Simulation summary

## GaMg<sub>2</sub>Sr [P4/nmm]
r²SCAN results
nearest neighbours (Mg–Ga): 2.84 Å
nearest neighbours (Sr–Ga): 3.31 Å

## Ce4IrBr5 [C2/m]
r2SCAN+U results
nearest neighbours (Ce–Ir): 2.69 Å
nearest neighbours (Ce–Br): 3.04 Å

## Ag<sub>2</sub>S<sub>4</sub>Tl<sub>2</sub>Zr [C2/m]
r²SCAN results
nearest neighbours (Ag–S): 2.48 Å
nearest neighbours (Zr–S): 2.63 Å
nearest neighbours (Tl–S): 3.20 Å

## Cu<sub>2</sub>Lu [Imma]
r²SCAN results
nearest neighbours (Cu–Cu): 2.44 Å
nearest neighbours (Lu–Cu): 2.87 Å

## Ba7SrPd3 [Cm]
r2SCAN+rVV10 results
nearest neighbours (Sr–Pd): 3.08 Å
nearest neighbours (Ba–Pd): 3.10 Å

## GdRuIrGe2 [I-4m2]
r²SCAN results
nearest neighbours (Ir–Ge): 2.44 Å
nearest neighbours (Ru–Ge): 2.44 Å
nearest neighbours (Gd–Ge): 3.23 Å

## Br<sub>12</sub>Cs<sub>4</sub>Ge<sub>3</sub>Sn [Im-3m]
r2SCAN+rVV10 results
nearest neighbours (Ge–Br): 2.71 Å
nearest neighbours (Sn–Br): 2.85 Å
nearest neighbours (Cs–Br): 3.93 Å

## IrNi<sub>2</sub>Zn<sub>8</sub> [C2/m]
r²SCAN results
nearest neighbours (Ni–Zn): 2.48 Å
nearest neighbours (Zn–Zn): 2.56 Å
nearest neighbours (Ir–Zn): 2.64 Å